Calculated properties

Calculations on Zr4PdZn (space group No. 123) with r2SCAN meta-GGA yield an interband ε2 (3 eV) of 13 and an interband ε2 (5 eV) of 9.9.